Calculated properties

r2SCAN meta-GGA predicts that Ca3ZrPd4 [P4/mmm] has an unscreened Drude plasma frequency ħω_p of 3.97 eV, a minimum Drude plasma frequency over polarization directions of 2.66 eV, a lowest plasmon frequency of 10.57 eV, a Q_LSP (−ε′/ε″) at 633 nm of 0.92, a solar absorptance α_s (opaque) of 35 % and a light transmittance τ_v of a 10 nm layer of 44 %.